{"compound": "zirconium manganese antimonide (Zr₂MnSb₃)", "space_group": "P4̄m2", "method": "r²SCAN", "calculated density [g/cm^3]": 7.25, "energy above the lowest-energy combination of other phases [meV atom⁻¹]": 87, "cohesive energy [eV atom⁻¹]": 4.24, "DOS at the Fermi level [per eV per atom]": 0.51}